compound  case  theory  remark  result
dried amorphous SiO2, with strained, exposed Si and 1.4 free OH per nm²  reaction O-H* + HfCl4 → O-HfCl3* + HCl (first ligand exchange), surface cell area 1.45 nm²  r2SCAN+rVV10  not checked against measurements; one patch of a glass that a learned potential made  ΔE$_{ads}$ before reaction (negative if bound) -1.23 eV; energy of reaction between isolated reactants and isolated products -0.32 eV; energy of the adsorbed products relative to the separated reactants, before desorption -0.81 eV; desorption energy of the gaseous product 0.49 eV
clean silicon (100) surface with buckled Si-Si dimers and p(2×2) periodicity  etch step COF2(g) → COF (on 2 Si) + F (on 1 Si) (COF2 breaking its C-F bond), surface unit cell of 1.18 nm²  rev-vdW-DF2//r2SCAN+rVV10  not checked against measurements  adsorption energy of the reactant in the initial state, negative when bound -1.44 eV; ΔE from the separated reactants to the product -2.90 eV